formula  symmetry  method  remark  bulk modulus [GPa]
VNi₅  C2/m  PET-OMat-S (machine-learned potential)  -  201
Zn₃STe₂  C222  DFT-PBEsol  -  64
BaCa2LaCu  P4/mmm  DFT-PBEsol  -  24
ordered ZnS₀.₄Se₀.₂Te₀.₄  I4̄m2  Stillinger-Weber (force field)  -  86
CuSiSO₂  Pmc2₁  HSE06+D3(BJ)  doubtful  44
MoWGe2Si2  Cmmm  DFT-PBEsol  -  205
Ca2Mg2SiGe  Pmc21  DFT-PBEsol  -  51
CsRbGeF₄Br₂  I4̄m2  HSE12s  -  13
ordered K₂NaP₀.₅Sb₀.₅  P6̄m2  DFT-PBEsol  -  17
V2CPb  P63/mmc  PET-OMat-S (machine-learned potential)  -  110
RuRhAl₂  P4/mmm  DFT-r2SCAN  -  221
BaFeRhP2  I-4m2  DFT-PBEsol  -  99
Cs₂MnCl₅Br  I4mm  MACE-MPA-0 (machine-learned potential)  -  6
ordered AgBS₁.₅Se₀.₅  C2  DFT-PBEsol  -  96
MgLa₃N  Pm3̄m  DFT-HSE06  -  58
Mg₄PdAl  I422  DFT-PBEsol  -  61